DFT results

Q: What does r²SCAN+SOC give for MoW2N3 (I4/mmm)?
A: The density of states within about 0.2 eV of the Fermi level is 0.306 states/eV per atom.

Task: estimate the DFT-PBE result for GeSi6C6Sn (R3m).
Answer: lowest optical phonon at the zone centre (negative if imaginary) 52.83 cm⁻¹

Q: What does rev-vdW-DF2 give for a two-dimensional structure of ZrHfS3Se?
A: The ionization energy is 6.07 eV.

Task: estimate the DFT-PBEsol result for ordered Si0.5Sn0.5 (P3m1).
Answer: volume 26.8 Å³/atom

Q: What does MACE-MPA-0 (machine-learned potential) give for bcc copper?
A: The energy relative to the fcc structure is 35.49 meV/atom.

Q: What does Stillinger-Weber (force field) give for ordered Cd0.5Hg0.5Se (P3m1) (-1.5% uniaxial strain along [1-100])?
A: The volume is 27.7 Å³/atom.

Task: estimate the revPBE result for ZrCuSi2 (P4/nmm) (-3% biaxial strain in the (001) plane).
Answer: density of states within about 0.2 eV of the Fermi level 0.365 states/eV per atom

Q: What does r²SCAN+rVV10 give for CdSnO2 (P4/nmm)?
A: The mean electron mass is 0.45 m_e.